## Mo(NMe2)4 adsorbed on Si(100)-(2×1), with one Cl on each dimer atom, undissociated, 0.85 molecules/nm²
r²SCAN+rVV10 results
remark: not checked against measurements; the gap nearly closes, so it's sensitive to the cell and method
electronic adsorption energy ΔE_ads, exothermic negative: -1.09 eV

## Ta(NMe2)5 adsorbed on bare Ru(0001), undissociated, 0.99 molecules/nm²
r²SCAN+rVV10 results
remark: this method missed its lab check; at best metastable, as a reacted form is lower in r2SCAN+rVV10
electronic adsorption energy ΔE_ads, exothermic negative: -2.40 eV

## SiMe3(OMe) adsorbed on amorphous Al2O3 with 7.2 OH per nm², undissociated, 0.90 molecules/nm²
RPA+rSE@PBEsol//r²SCAN+rVV10 results
remark: not checked against measurements; one small patch, and a learned potential made the glass; the surface is metastable, as it has a lower form
electronic adsorption energy ΔE_ads, exothermic negative: -1.16 eV

## tBuCOOH adsorbed on amorphous SiO2 with 2.1 OSiMe3 and 2.1 OH per nm², coverage 0.69 per nm², intact
RPBE-D3//r²SCAN+rVV10 results
remark: not checked against measurements; distant slab atoms move, so it may depend on the cell's size; one small patch, and a learned potential made the glass; the surface is metastable, as it has a lower form; at best metastable, as a reacted form is lower in r2SCAN+rVV10
electronic adsorption energy ΔE_ads, exothermic negative: -0.71 eV

## SnMe(NMe2)3 adsorbed on bare Cu(111), undissociated, 0.67 molecules/nm²
r²SCAN+rVV10 results
remark: this method missed its lab check; at best metastable, as a reacted form is lower in r2SCAN+rVV10
electronic adsorption energy ΔE_ads, exothermic negative: -2.52 eV

## OH adsorbate on the clean (110) surface of molybdenum, undissociated, 0.89 molecules/nm²
RPBE results
remark: the same calculation in r2SCAN+rVV10 missed its lab check
electronic adsorption energy ΔE_ads, exothermic negative: -3.84 eV

## SO2 adsorbed at the fluorinated (-111) face of monoclinic HfO2, 18.3 F per square nanometre, undissociated, 0.76 molecules/nm²
ωB97M-V//r²SCAN+rVV10 results
remark: not checked against measurements; the surface is metastable, as it has a lower form; a bond of the surface opens
electronic adsorption energy ΔE_ads, exothermic negative: -0.73 eV

## HfCp2Cl2 adsorbed on β-Si3N4(0001) with 6.0 NH2 and 6.0 NH per nm², undissociated, 0.67 molecules/nm²
HSE06-D3//r²SCAN+rVV10 results
remark: not checked against measurements
electronic adsorption energy ΔE_ads, exothermic negative: -0.88 eV